DFT results

Formula & System & Functional & Remark & Closest Sc-Cu approach [Å] & net Bader charge of the Sc solute atom [e] & Expansion normal to the boundary relative to the clean boundary [Å] \\
\hline
Sc-doped Σ3 (111)[1-10] coherent twin grain boundary of fcc Cu & dopant on Cu site, 1.51 dopant atoms/nm² & DFT (r2SCAN) & the solute's site lies off the boundary plane & 2.60 & 1.51 & 0.07 \\